Calculated properties

- titanium osmium phosphide TiOsP (#62), ion: Cu, by: interstitial: the learned potential PET-MAD (on structures that it relaxed and DFT didn't) migration barrier for interstitial Cu, by a learned potential 1.08 eV, migration barrier for interstitial Cu in all three directions, by a learned potential 2.10 eV
- UMo4Ir15 intermetallic (#166), ion: Cu, by: interstitial: the learned potential PET-OMat (on structures that it relaxed and DFT didn't) migration barrier for interstitial Cu, by a learned potential 0.97 eV
- tantalum tungsten carbide Ta3WC4 (#139), ion: Cu, by: interstitial: the learned potential PET-MAD (on structures that it relaxed and DFT didn't) migration barrier for interstitial Cu, by a learned potential 2.25 eV
- tungsten rhenium carbide W3ReC3 (#156), ion: Cu, by: interstitial: the learned potential PET-MAD (on structures that it relaxed and DFT didn't) migration barrier for interstitial Cu, by a learned potential 0.95 eV
- titanium tungsten carbide TiWC2 (#194), ion: Cu, by: interstitial, directions: 1: a learned potential (on structures that it relaxed and DFT didn't) migration barrier for interstitial Cu, by a learned potential 1.85 eV
- Hf3GeC2 (P63/mmc), ion: Cu, by: interstitial, directions: 1: a learned potential (on structures that it relaxed and DFT didn't) migration barrier for interstitial Cu, by a learned potential 0.86 eV